Within r2SCAN+rVV10, CdGeIn₂O₅ (space group P3m1) is found to have a hole eff. mass (directional harmonic avg.) of 1.684 mₑ.
Within DFT-PBEsol, CaAg₂TiSSe₃ (space group P1) is found to have a hole eff. mass (directional harmonic avg.) of 0.418 mₑ.